Nb-for-Ta substitution in amorphous Ta40W35Si25, avg. over sites; PBEsol on r2SCAN geometries (remark: not checked against measurements; a learned potential made the glass; only 2 sites gave a value; sites were chosen for an easy hop of the host's atom); binding energy to a neighbouring Ta vacancy (positive if they attract) 0.05 eV; barrier to hop into a neighbouring Ta vacancy 0.83 eV; activation energy of the vacancy hop relative to Ta's own (barrier difference less binding) -0.10 eV
HfZrO4 [Pc], Sc on Hf's site next to Ta on Hf's site, polar orthorhombic phase, Hf and Zr in alternate (001) planes, charge -1, spin 1/2, about C1 symmetry, nucleus: Sc with 7 O at 2.07 to 2.39 Å, part of the defect, 3.52 Å from the atom with the most spin; PBEsol on HSE06 geometries; net spin on the atom (in its Voronoi cell) 0.003 electrons
hydroxylated monoclinic ZrO2(001) slab carrying 7.5 bridging OH groups per square nanometer, band of the O-H stretch of OH bonded to Mo and two Zr (one mode per cell) at the reacting site after the step O-H* + MoO2Cl2 → O-MoO2Cl* + HCl, A_cell = 1.1 nm²; r2SCAN+rVV10 (remark: the product may have lower forms); mean length of the stretching bonds 0.965 Å; Cartesian force constant between the bond's two atoms (along the bond) 47.9 eV/Å²
intermediate in H3O⁺-mediated acid hydrolysis of the Ge-Si bond of Ge(SiH3)3-SiH3, a SiGe cluster model, in aqueous solution, 3 further explicit waters, etchant at 1 mol/L, dissociative path; at this point: with the bond broken and nothing in its place; B3LYP-D4/C-PCM; Ge-Si distance (bond to the leaving group) 3.111 Å
first transition state in the aqueous cleavage of the Si-O bond of Si-OH at a corner of the cage Si4O6, whose other corners bear H (a cluster model of SiO2) by acid hydrolysis with H3O⁺, 3 further explicit waters, etchant at 1 mol/L, associative path; at this point: Si-O forms; ωB97M-V/SMD//B3LYP-D4; Si-O Wiberg bond order (bond to the leaving group) 0.82; intrinsic atomic orbital charge on the central Si 1.91 e; intrinsic atomic orbital charge on the leaving O -0.88 e; Si-O Wiberg bond order (forming bond) 0.14
zinc-blende SiGe [F-43m], Mn on Si's site, an ordered alloy, charge -1, spin 2, about Cs symmetry, nucleus: Si with 4 Ge at 2.36 to 2.41 Å, 3.99 Å from the atom with the most spin, mean of 2 alike; HSE (remark: may be spin-contaminated; the isotropic part lacks core polarization); principal ²⁹Si hyperfine value (smallest in size) -4.93 MHz; principal ²⁹Si hyperfine value (middle in size) -5.07 MHz; principal ²⁹Si hyperfine value (largest in size) -6.64 MHz
triclinic ordered GeSe0.75S0.25 [P-1], interstitial zinc atom (Zn_i), ordered phase of the alloy; DD-RSH-CAM (remark: a further charge may be stable; a lower state may be missing; this method missed its lab check); highest stable charge 2 e; lowest stable charge 0.00 e
H-covered diamond(110), neutral N atom on C's site, 1.07 nm² cell; r2SCAN+rVV10 (remark: a carrier lies partly on the slab's underside; the deep dopant isn't neutral, so it depends on that reference); mean length of the N atom's bonds to the host (in the top atomic layer, without that site's H) 1.48 Å
β-Si3N4(0001) with 6.0 NH2 and 6.0 NH per nm², reaction Ga-N-H* + TiCl4 → Ga-N-TiCl3* + HCl (next cycle's ligand exchange; following N-H* + GaMe3 → N-GaMe2* + CH4 and then N-GaMe2* + NH3 → N-GaMe(NH2)* + CH4 and then N-GaMe(NH2)* + NH3 → N-Ga(NH2)2* + CH4; the grafted Ga is bonded to one N and one NH2 of the surface), 1.50 nm² cell; r2SCAN+rVV10; change in the cell's outward dipole (after the step, with any gaseous product gone, from the surface before the step) -1.02 e Å
•Si≡Si3 defect near the Al2O3/Si(001) interface, 0.5 Å into the Si from interface 2, the lower (001) face of Si against Al2O3, total charge 0, reaction: Si• + HCl → Si-Cl + H; r²SCAN (remark: one path at one site in one model; not checked against measurements); reaction energy from separated reactants to separated products 0.40 eV
OsAl [Pm-3m], Mn on Al's site; r²SCAN (remark: not checked against measurements); solution energy (against bulk Mn and bulk Al) 0.44 eV
As1 Ga1, zirconium dopant on a gallium site (Zr_Ga), energetically preferred configuration in each charge state; HSE; change in formation energy at a hydrostatic volume change of -1.5% (charge 0) 95 meV; change in formation energy at a hydrostatic volume change of +1.5% (charge 0) -91 meV; change in formation energy at -2% biaxial strain in the (001) plane in the most favourable orientation (charge 0) 70 meV; change in formation energy at +2% biaxial strain in the (001) plane in the most favourable orientation (charge 0) -198 meV; change in formation energy at -1% strain under uniaxial stress along [110] in the most favourable orientation (charge 0) 18 meV; change in formation energy at +1% strain under uniaxial stress along [110] in the most favourable orientation (charge 0) -45 meV
Ru_W–H_ad defect pair in a free-standing trigonal-prismatic (2H) WSe2 monolayer; HSE (remark: the same atoms are lower as another defect; a hybrid suits the metal reservoir poorly; a lower bound, as the guest's own compounds aren't counted; not checked against measurements); formation energy when neutral (W-rich, with Ru from hcp Ru and H from H2 gas) 2.48 eV; formation energy when neutral (Se-rich, with Ru from hcp Ru and H from H2 gas) 0.53 eV
O vacancy near the amorphous La2O3/amorphous HfO2 interface, 2.3 Å deep in the a-La2O3 layer measured from interface 1, bonded to 4 La; HISS (remark: one site in one model; a metastable level in HSE06; the glass itself may hold the carrier; includes a wider rearrangement of the stack; a lower structure may be missing; the same calculation in HSE06 missed its lab check); transition level above valence band of amorphous La2O3 (+2/+1) 4.37 eV
amorphous gallium zinc oxide with an atomic Ga:Zn ratio of 5:1, O atom (bonded to 2 Ga and 1 Zn; 2.51 Å from the defect) at interstitial H (charge -1; as H on metal; nearest metals Zn at 1.7 Å, Ga at 1.7 Å, Zn at 2.5 Å, Ga at 2.9 Å and Ga at 3.1 Å); HSE06 on r2SCAN geometries (remark: such values missed their lab check; a learned potential made the glass; usually not the lowest form at this charge); quadrupole coupling C_Q of ¹⁷O 4.86 MHz
cubic C1 Ta1 [Fm-3m], isolated [111] nanowire with a diameter of 0.61 nm, made, 20-atom Ta10C10 repeat unit; RPBE on rescaled r2SCAN geometries (remark: this method missed its lab check on elements' work functions); work function 3.56 eV
amorphous phase of In-Ga-Zn-O with 5:1:6 cation stoichiometry, O atom (neighbours In at 2.09 Å (which has 6 O), In at 2.10 Å (6 O), In at 2.23 Å (6 O)), defect-free quenched configuration #6, spectral broadening 1 eV, measured ZnO peak used as the energy calibration standard; LAK with a full core hole on r2SCAN geometries (remark: such values missed their lab check; a learned potential made the glass); onset of the O K-edge absorption (where the cross-section reaches 0.25 Mb) 531.06 eV; centroid of the O K-edge absorption (over 528 to 548 eV) 538.17 eV; peak energy of the O K-edge absorption (1st of 4 peaks) 532.8 eV; peak energy of the O K-edge absorption (2nd of 4 peaks) 536.3 eV; peak energy of the O K-edge absorption (3rd of 4 peaks) 538.6 eV; peak energy of the O K-edge absorption (4th of 4 peaks) 545.3 eV
bare Pt(111), reaction OMe* → O* + CH3* (ligand's decomposition on a metal; following MeOH → OMe* + H), 1.07 nm² cell; transition-state theory on RPBE//r2SCAN+rVV10 (remark: not checked against measurements; its electronic state is in doubt); log10 of the rate constant of crossing the barrier in s⁻¹ (100 °C) -4.7; log10 of the rate constant of crossing the barrier in s⁻¹ (200 °C) -0.9; log10 of the rate constant of crossing the barrier in s⁻¹ (300 °C) 1.5; log10 of the rate constant of crossing the barrier in s⁻¹ (400 °C) 3.3
O vacancy near the interface of nitrided SiO2 on 4H-SiC(11-20), 5.3 Å deep in the a-SiO2 layer measured from interface 1, bonded to 2 Si; HSE (remark: one site in one model; one charge is only metastable; this method missed its lab check; includes rebonding); vertical level above valence band of 4H-SiC (charge +1 to 0) 3.38 eV; relaxation energy after the vertical transition (charge +1 to 0) 4.27 eV; mass-weighted displacement ΔQ between the charge states (+1/0) 9.6 amu^½ Å
second intermediate along the reaction coordinate for Zr–O cleavage by H2PO4⁻ in water (ZrO2 modeled as a Zr(OH)3-OZr(OH)3 cluster), 3 further explicit waters, etchant at 1 mol/L, a path on which the metal first binds the new group; at this point: with the bond whole and a new group other than water on the metal; B3LYP-D4/C-PCM; Zr-O distance (bond to the leaving group) 2.448 Å
surface reaction CH3CC* → CH2CC* + H* on aluminum-terminated D023-ZrAl3(110); harmonic transition-state theory on rev-vdW-DF2 (remark: this method missed its lab check on barriers); log10 of the forward rate constant in s⁻¹ (200 °C) 2.5; log10 of the forward rate constant in s⁻¹ (300 °C) 4.2; log10 of the forward rate constant in s⁻¹ (400 °C) 5.5; log10 of the backward rate constant in s⁻¹ (300 °C, per site at unit coverages) 4.1
2H-WS2 (P63/mmc) with Sb on 6.25% of the S sites (2.3×10²¹ cm⁻³), bulk layered crystal, periodic array of neutral dopants, at the undoped r2SCAN+rVV10 lattice, no spin-orbit coupling; TASK on r2SCAN+rVV10 geometries (remark: not checked against measurements; its carriers are neither clearly free nor bound); energy of the conduction valley at 0.25 of the way from K to H relative to the band edge (undoped host) 0.022 eV
second intermediate in the aqueous cleavage of the B-N bond of B(NH2)(OH)-NHB(NH2)2 (a cluster model of boron nitride) by water, 3 further explicit waters, in pure water, associative path; at this point: adduct; ωB97M-V/SMD//B3LYP-D4; B-N Wiberg bond order (bond to the leaving group) 0.85; intrinsic atomic orbital charge on the central B 0.83 e; intrinsic atomic orbital charge on the leaving N -0.88 e
silicon monovacancy near the interface of HfSiO4 with the (001) face of silicon, in Si, 8.6 Å from interface 1 (upper Si(001) face in contact with HfSiO4), site coordinated by 4 Si; HSE (remark: one site in one model; a nearby site is lower; a lower state of another sort isn't counted; this method missed its lab check); effective correlation energy U (charge +1) 0.34 eV